When a Sn–vacancy defect pair (Sn_Ga–v_Ga) in zinc-blende GaAs (charge -1, spin 1/2, about C1 symmetry, nucleus: As with 4 Ga at 2.45 to 2.48 Å, 4.07 Å from the atom with the most spin, the higher in isotropic coupling's size of 2 such) is calculated with HSE (remark: probably depends on the cell's size; sensitive to the k-mesh; the isotropic part lacks core polarization; in a test radical the isotropic part was over 25% off the all-electron value), the isotropic hyperfine coupling to arsenic-75 is 22.0 MHz and the axial component T of the As-75 hyperfine tensor (A∥ = a_iso + 2T) is 19.1 MHz.